{"formula": "TaLaN2O", "sg": "Ima2", "xc": "SevenNet-0 (machine-learned potential)", "remark": "doubtful", "formation energy [eV/atom]": -2.00}
{"formula": "HfNbN", "sg": "Cmmm", "xc": "optB86b-vdW", "remark": "doubtful: it includes the strain energy of another functional's geometry", "formation energy [eV/atom]": -1.15}
{"formula": "GaZnIr2", "sg": "P4/mmm", "xc": "r2SCAN-L", "formation energy [eV/atom]": -0.37}
{"formula": "GdVO4 (gadolinium vanadate)", "sg": "P4/nbm", "case": "ε = -3% along [110], all other strain components zero", "xc": "HISS", "lowest optical phonon at the zone centre (negative if imaginary) [cm⁻¹]": 112.9}